Calculated properties

Within HISS+SOC, the (0 0 1) Fr2SnI4 surface (No. 139) (d_slab = 9.6 Å) is found to have an ionisation energy of 4.5 eV.
Within r²SCAN, a Nb_Zr⁰ center in ZrNb2N3 (No. 155) (calculated in a cell of 48 atoms) is found to have an electronic density of states near the Fermi level (within about 0.4 eV) of 0.320 states/eV per atom.
the (0 1 0) VRh2 surface (No. 62) (d_slab = 8.1 Å) was studied in r²SCAN, where its average distance from each atom to its closest neighbor equals 2.416 Å, its vertical distance between the film's topmost and bottommost nuclei equals 6.107 Å and its shortest interatomic distance d_min equals 2.362 Å.
Na substituting for Ir in Nb3Ir (Pm-3n) (1 in 8) was studied in r²SCAN, where its a-axis lattice constant equals 5.166 Å, its average distance from the dopant site to its 12 nearest neighbors equals 2.959 Å and its relative change in volume per atom equals 1.074 %.
Within DFT-LDA, the (0 1 0) In4AsSb3 surface (No. 12) (d_slab = 4.2 Å) (remark: doubtful) is found to have an electronic density of states near the Fermi level (within about 0.2 eV) of 0.389 states/eV per atom.
Within HSE12, Pd2AgSn4 (No. 166) is found to have an electronic density of states near the Fermi level (within about 0.4 eV) of 0.312 states/eV per atom.
the (0 1 0) Ge2SeTe surface (No. 8) (d_slab = 4.0 Å) was studied in vdW-DF3-opt2, where its ionisation energy equals 5.1 eV.
Si substituting for Al in Fe7Al4Ge6 (Im-3m) (1 in 8) was studied in r²SCAN (remark: doubtful), where its electronic density of states near the Fermi level (within about 0.4 eV) equals 0.382 states/eV per atom, its electron spin polarization in an energy window around E_F equals -52.87 %, its total spin magnetic moment of the cell equals 17.7 μB and its largest single-site spin moment (m_max) equals 2.023 μB.
Within HISS, a 2D form of 4H-AgI (1-layer-thick film) is found to have an electron effective mass m* of 0.37 m₀.
Within rev-vdW-DF2, the (1 0 0) LaZnAs2 surface (No. 129) (d_slab = 6.1 Å) is found to have a WF of 4.0 eV.
A 2D form of Pt3TiTeSe7 (No. 8) (1-layer-thick film) was studied in HSEsol, where its computed bandgap equals 1.0 eV.
Within r²SCAN+D3(BJ)-ATM, a sheet of ScOBr (Pmmn) (1 layer) is found to have an electron effective mass m* of 1.11 m₀.
Within r²SCAN, CaPtNiGe2 (No. 22) is found to have an electronic density of states near the Fermi level (within about 0.4 eV) of 0.578 states/eV per atom.
Within M05-2X, a S_Pt⁰ center (site 2 of 3) in SnPt3S4Se4 (No. 156) (calculated in a cell of 48 atoms) (remark: doubtful) is found to have a computed widest DOS gap near the Fermi level E_F of 2.683 eV and a computed HOMO-LUMO gap of 2.683 eV.
Within r²SCAN, the (1 0 0) Sr4Sb2N surface (No. 139) (d_slab = 12.6 Å) is found to have an electronic density of states near the Fermi level (within about 0.2 eV) of 0.752 states/eV per atom.
the (1 0 0) Na2Fe2OSe2 surface (No. 139) (d_slab = 8.0 Å) was studied in HSE (remark: doubtful), where its computed bandgap equals 1.1 eV.